Computed values

According to r2SCAN, Sc2HfZn3 (P4/mmm) has a resistivity–mean free path product along the worst axis of 22.3 ×10⁻¹⁶ Ω m² and a current spin polarisation P of -22 %. According to HSE06, GaSi3C3N (Pm, No. 6) has a theoretical band-gap energy of 3.6 eV. According to r2SCAN, Sc2TaN3 (Pnma) has a main component Vzz of the EFG tensor at Ta of 7.74 ×10²¹ V/m², an asymmetry parameter of the electric field gradient at Ta of 0.98, a Ta quadrupolar coupling magnitude of 593 MHz and a highest Ta NQR frequency of 114 MHz. According to r2SCAN, PtPd3Sc (C2/m, No. 12) has a Re(ε) at 633 nm of -0.15 and an absorptive part ε2 of the complex permittivity for 633 nm light of 22. According to r2SCAN+rVV10, Bi2ZnK2Rb2 (R-3m, No. 166) has a VB1–VB2 splitting of 0.00 eV. In the lab, CaO2 (I4/mmm) shows a density of 3.23 g/cm³. According to r2SCAN, CaO2 (Immm, No. 71) has a shear elastic modulus of 42.1 GPa, a Young's modulus of 111 GPa, a Poisson's ratio σ of 0.32, a crystal density of 3.14 g cm⁻³, an incompressibility K of 101 GPa and a Ranganathan–Ostoja-Starzewski anisotropy index of 2.7. According to r2SCAN+U shifted to the HSE06 gap, SnMnCaO4 (Imma, No. 74) has an index of refraction along a at a wavelength of 589 nm of 1.93, a b-axis refractive index at 589 nm of 1.89 and a nc(589 nm) of 1.92. At the r2SCAN+rVV10 level, La8As4P3S (R-3m) shows a band center ε_4p − EF of occupied As states of -2.10 eV, a number of electrons in occupied 3p states per P atom of 3.9, a band center ε_3p − EF of occupied P states of -2.23 eV, a number of electrons in occupied 3p states per S atom of 4.6 and a band center ε_3p − EF of occupied S states of -4.08 eV. According to r2SCAN, LaCuAl3 (I-4m2) has a plasma frequency of 4.24 eV, a √⟨v_F²⟩ of 6.83 ×10⁵ m/s, an electrical resistivity times electron MFP of 19.7 ×10⁻¹⁶ Ω m², a plasma frequency along the direction where it is lowest of 3.54 eV, a ħω_p (max) of 4.55 eV and a resistivity scaling figure of merit ρλ for the best axis of 18.3 ×10⁻¹⁶ Ω m². According to r2SCAN, NaCd2ScF8 (Cmmm) has a VB1–VB2 splitting of 0.14 eV. According to r2SCAN, SrZnIn (P63/mmc) has a theoretical band-gap energy of 0.0 eV. At the r2SCAN+rVV10 shifted to the HSE06 gap level, CuAg2CsS2 (C2/m, No. 12) shows a refractive index along c* at a wavelength of 589 nm of 2.18, a b-axis refractive index at 589 nm of 2.40 and an index of refraction along a at a wavelength of 589 nm of 2.44. At the r2SCAN+rVV10 level, C8H16CuIN4S2 (C2/c, No. 15) shows a main component Vzz of the EFG tensor at Cu of 9.59 ×10²¹ V/m², an asymmetry parameter of the electric field gradient at Cu of 0.66, a Cu quadrupolar coupling magnitude of 51.0 MHz, a highest Cu NQR frequency of 27.3 MHz, a main component Vzz of the EFG tensor at S of 21.1 ×10²¹ V/m² and an asymmetry parameter of the electric field gradient at S of 0.18. At the r2SCAN level, Au9Zr (C2/m, No. 12) shows a mean Bader effective charge QB of Zr of 1.89 e and a mean Bader effective charge QB of Au of -0.21 e. At the r2SCAN level, Hf3AuC2 (P63/mmc) shows a L* of 77, a CIELAB red-green coordinate a* of 2, a CIELAB yellow-blue coordinate b* of 16 and a CIELAB chroma C* of 16. According to r2SCAN, Ta2Sr2O7 (Cmc21, No. 36) has a bulk modulus of 125 GPa. At the r2SCAN+rVV10 level, HfLi2Cs2Te4 (C222, No. 21) shows a cell volume per atom of 37 A^3/atom. At the r2SCAN+rVV10 level, ScLa3Sb2 (Immm, No. 71) shows an E_f of -1.0 eV per atom. According to r2SCAN+rVV10, Tl3OsBr7 (P1) has an E_f of -0.6 eV per atom. At the r2SCAN+U level, FeAsO4 (I-4) shows a mean Bader basin volume V_Bader of Fe of 10.1 Å^3, a mean Bader basin volume V_Bader of As of 7.9 Å^3 and a mean Bader basin volume V_Bader of O of 19.2 Å^3. According to r2SCAN, Sn4AuAg2 (C2/m, No. 12) has a L* of 89, a CIELAB red-green coordinate a* of 0.00, a CIELAB yellow-blue coordinate b* of 1 and a CIELAB chroma C* of 1. According to r2SCAN, InZnAgLa (F-43m, No. 216) has a R(450 nm) of 48 %, a R(550 nm) of 58 %, a R(633 nm) of 68 % and a R(650 nm) of 68 %. At the r2SCAN level, RbGaH2P2O6 (P63mc, No. 186) shows a mean Bader effective charge QB of Rb of 0.90 e, a mean Bader effective charge QB of Ga of 2.15 e, a mean Bader effective charge QB of H of -0.59 e, a mean Bader effective charge QB of P of 3.68 e and a mean Bader effective charge QB of O of -1.54 e. At the HSE06 level, C26H38N4O8P2 (P-1) shows a theoretical band-gap energy of 3.8 eV. At the r2SCAN shifted to the HSE06 gap level, MgAgF3 (R-3, No. 148) shows an E_onset (direct absorption, α = 1/μm) of 4.68 eV, a theoretical absorption onset relative to the band gap of 0.69 eV, an E_onset (direct absorption, α = 10/μm) of 7.03 eV, an optical absorption coefficient for vertical transitions at a wavelength of 589 nm of 0.00 per μm and an ideal solar cell efficiency for a 0.5 μm thick absorber with direct absorption only of 0.0 %. At the r2SCAN level, Pt12Cu3Al (P4/mmm) shows a R(450 nm) of 64 %, a R(550 nm) of 70 %, a R(633 nm) of 73 % and a R(650 nm) of 73 %. At the r2SCAN+rVV10 shifted to the HSE06 gap level, C11H14N4O2 (P1, No. 1) shows a refractive index at 589 nm in a direction 23° from the a axis of 1.66, a n(589 nm) at 38° from c of 1.69 and a RI at 589 nm (vibration direction 11° from b) of 1.70. At the r2SCAN+rVV10 level, ZnHgKRbAs2 (P3m1, No. 156) shows a solar absorptance αs (opaque) of 70 %, a T_vis of a 10 nm film of 51 %, a hyperbolic spectral bandwidth Δ(ħω) of 0.00 eV and an interband ε2 averaged over 800–2500 nm of 5.7. According to r2SCAN, Ga7Au4Y3 (C2/m, No. 12) has a number of electrons in occupied 4p states per Ga atom of 2.3 and a band center ε_4p − EF of occupied Ga states of -3.53 eV. At the r2SCAN level, In2AuYb (Cmcm, No. 63) shows an orbital-resolved DOS at EF for Yb 5d (eV⁻¹ per Yb atom) of 0.38, an orbital-resolved DOS at EF for Yb 4f (eV⁻¹ per Yb atom) of 0.96, an orbital-resolved DOS at EF for Au 5d (eV⁻¹ per Au atom) of 0.050, an orbital-resolved DOS at EF for In 5s (eV⁻¹ per In atom) of 0.031 and an orbital-resolved DOS at EF for In 5p (eV⁻¹ per In atom) of 0.24. According to r2SCAN, Ru4VSi3 (P4/mmm, No. 123) has a magnetic moment of 0.0 μB/atom. According to r2SCAN, Zn3Zr3C (Fd-3m, No. 227) has a plasma frequency of 1.62 eV, a √⟨v_F²⟩ of 1.43 ×10⁵ m/s and an electrical resistivity times electron MFP of 30.5 ×10⁻¹⁶ Ω m².